Pb1 S4 Zn3 in P4̄3m, cubic, substitutional Al on the Zn site (Al(Zn)), 1/12 substitution
functional: r²SCAN+rVV10
substitution energy: 0.59 eV

elemental bismuth in P6₃/mmc, hexagonal, (101̄1) facet, slab thickness = 7.7 Å
functional: hybrid DFT (HSE06)
computed energy gap: 0.00 eV
experiment: Bi (phase not stated): band gap 0.8 eV (monolayer, planar honeycomb bonded to SiC(0001), topologically nontrivial gap)

Ti4Ru in R-3m, (11-20) surface, 8.8 Å film
functional: TM
E_vac − EF: 4.38 eV

Ge4 Ni3 Tl1 Y2 in P4̄m2, tetragonal
functional: DFT (LDA)
average DOS within approximately ±0.4 eV of the Fermi level: 0.390 states/eV per atom